Simulation summary

Calculations on substitutional Sc on the Zn site in zinc blende ZnSe with r²SCAN yield a Bader charge of the Sc atom (defect charge +1) of 1.79 e.